Calculated properties

wurtzite ZnO co-doped with Na (4.17% of cation sites) and Al (4.17% of cation sites), zero external stress, random alloy modelled by one Zn44Na2Al2O48 SQS, no domain walls
functional: DFT (PBEsol)
remark: not checked against measurements
C11: 196 GPa
C12: 118 GPa
C13: 104 GPa
C33: 206 GPa
C44: 36 GPa